DFT results

According to r²SCAN, a (012)-oriented monoclinic NiZr2Ge surface [P2_1/m] (nonmagnetic calculation) has a surface energy of 1.6 J/m².
According to r2SCAN+rVV10, the neutral V_K defect in orthorhombic PbK2Te2 [Cmc2_1] has a change of the net moment by a vacancy of 0.00 μB.
According to r²SCAN, Sc4SiS2 [Cmcm] has a volume of 19 Å³ per atom.
According to r²SCAN, a neutral S vacancy in CdBeS2 [Pna21] has a change of the net moment by a vacancy of 0.00 μB.
According to r²SCAN, the neutral V_O defect in tetragonal Ta5Sr2O9 [P4/mmm] (O-rich conditions) has a formation energy of 5.9 eV.
According to r2SCAN+rVV10, a (110)-oriented cubic Laves phase lanthanum dialuminide surface [Fd-3m] has a work function of 3.7 eV.
According to r2SCAN, against HSE06's band edges, the H_i defect in monoclinic Sc2Se2S [C2/m] has a defect's donor level, below the conduction-band bottom of 0.16 eV, a defect's deepest level, from the nearer band edge of 0.16 eV, a defect's acceptor level, above the valence-band top of 1.37 eV and a formation energy of interstitial H⁺ at the valence-band top of 0.42 eV.
According to RPBE, rhombohedral Al3ZnPd4 [R-3m] has an adsorption energy of H by RPBE of 0.08 eV.
According to PBEsol, AlHf2N MAX phase has a density of 10.72 g/cm³, an energy above competing phases of 5 meV/atom and a states at Fermi level of 0.33 per eV per atom.
According to r²SCAN, a (100)-oriented monoclinic Sn3Au2Ca surface [C2/m] (slab: large) has an adsorption energy of COOH by r2SCAN of -1.12 eV, an adsorption energy of HCOO by r2SCAN of -2.45 eV and an adsorption energy of COOH less that of HCOO by r2SCAN of 1.333 eV.
According to r²SCAN, a (111)-oriented cubic AgPdSc2 surface [Fm-3m] has a surface energy of 1.4 J/m².
At the r2SCAN+rVV10 level, cubic antiperovskite AuCa3N shows a density of 5.02 g/cm³, an energy above competing phases of 31 meV/atom, a cohesive energy of 3.90 eV/atom and a states at Fermi level of 0.48 per eV per atom.
According to r²SCAN, rhombohedral Y6TeO12 [R-3] has a hole self-trapping energy of 0.749 eV and a depth of the self-trapped hole's level of 2.03 eV.
At the r²SCAN level, a (10-14)-oriented rhombohedral Sn2Ti5N3 surface [R-3m] shows a surface energy of 1.4 J/m².
At the r2SCAN+rVV10 level, tetragonal In6Cd2Na [P4_2/mnm] shows a calculated band gap of 0.0 eV.
At the r²SCAN level, cubic CdEu3O [Pm-3m] shows a density of 7.57 g/cm³, an energy above competing phases of 2 meV/atom, a cohesive energy of 3.46 eV/atom and a states at Fermi level of 1.24 per eV per atom.
According to r²SCAN, orthorhombic FeGdB4 [Pbam] has a volume of 10 Å³ per atom.
At the HSE06+D3 level, tetragonal In2CdSiAs4 [I-42m] shows a volume of 25 Å³ per atom.
At the r²SCAN level, rhombohedral ZnHf4N2 [R-3m] shows a mean surface energy of the equilibrium shape of 1.84 J/m², a flatness of the equilibrium shape of 1, an elongation of the equilibrium shape of 1, a sphericity of the equilibrium shape of 0.89 and a formation energy of a 5 nm particle of -0.948 eV per atom.
At the the study of doping limits (r2SCAN, against HSE06's band edges) level, monoclinic SnZnCu2Te2Se2 [C2] shows a n-type doping limit below the conduction-band bottom of 0.30 eV and a p-type doping limit above the valence-band top of -0.07 eV.
According to r²SCAN, a (100)-oriented triclinic Ti8RhAl7N16 surface [P-1] has a surface energy of 1.7 J/m².
At the r²SCAN level, Ti4C2ON [R-3m] shows a density of 5.15 g/cm³, an energy above competing phases of 22 meV/atom, a cohesive energy of 6.92 eV/atom and a states at Fermi level of 0.42 per eV per atom.
According to r²SCAN, Zr3V(P2O7)4 [P1] has a density of 2.96 g/cm³, an energy above competing phases of 24 meV/atom and a cohesive energy of 5.94 eV/atom.
At the r²SCAN level, Ba16CrGe16Si15 [R3] shows a shear modulus of 29 GPa and a Young's modulus of 73 GPa.